Simulation summary

* Al2 Ca3 Pt6 (space group Im-3m): DFT-r2SCAN net magnetization 0.03 μB per atom